According to HSE06 hybrid DFT, PdCu2Al [P4/mmm] has a calculated band-gap energy of 0.00 eV.
According to DFT (PBEsol), InGa5AsSb5 [P3m1] (+1.2% uniaxial strain along [0001]) has a volume of 28.7 Å^3/atom.
At the HISS level, cubic Mo3Pd [Pm-3n, cubic] shows a bulk modulus B0 of 289 GPa.
According to WC+SOC, tetragonal Zn3Se2Te [I-4m2, tetragonal] has an electron effective mass of 0.07 mₑ.
According to EAM (force field), B2 CoAl [Pm-3m, cubic] has a volume of 13.1 Å^3/atom.
At the r2SCAN meta-GGA level, monoclinic Sn5SiC4 [Cm, monoclinic] (at 8 GPa) shows a length of lattice vector a of 10.27 Å, a cell length b of 3.422 Å, a lattice constant c of 9.610 Å, a density of 6.961 g cm⁻³, an average nearest-neighbour interatomic distance of 2.014 Å and a shortest bond length from Si to its first coordination sphere of 2.733 Å.
At the HSE06 hybrid DFT level, monoclinic Na3Mn2BiO6 [C2/m, monoclinic] (at 5 GPa) shows a calculated Eg (direct) of 2.422 eV and a max. atomic spin moment ms of 3.727 Bohr magnetons.
According to PET-MAD-S 1.6 (machine-learned potential), GaAl2P2As [P3m1] has a formation enthalpy of -0.62 eV per atom.